DFT results

revM06 predicts that F$_6$GaTl (R$\bar{3}$, No. 148) ((0001) in-plane biaxial strain of +1.5%) has a calculated direct gap E$_g$,dir of 7.259 eV.
AM05 predicts that Se$_3$Y$_2$ (P$\bar{3}$m1, No. 164) has a calculated direct gap E$_g$,dir of 1.530 eV.
PBE0 predicts that C$_3$H$_5$N$_9$ (P$\bar{1}$, No. 2) (pressurized to 3 GPa) has a calculated direct gap E$_g$,dir of 5.226 eV.
HSE12 predicts that Mg3Hg4Se7 (R3m) has a calculated direct gap E$_g$,dir of 0.774 eV and a directionally averaged hole effective mass (harmonic mean) of 0.214 m₀.
hybrid DFT (HSE06) gives ZnGa2AsPO7 (R3) a calculated direct gap E$_g$,dir of 4.199 eV.
DFT (r2SCAN) predicts that Hf$_2$LaNaO$_6$ (P4/mmm, No. 123) has a calculated direct gap E$_g$,dir of 4.368 eV.
DFT (PBEsol) gives HfO$_8$Ti$_3$ (Immm, No. 71) (ε_[100] = +1.6%, uniaxial) a calculated direct gap E$_g$,dir of 2.136 eV.
DFT (LDA) gives Ga4Al3Sb2As5 (Imm2) a calculated direct gap E$_g$,dir of 0.337 eV.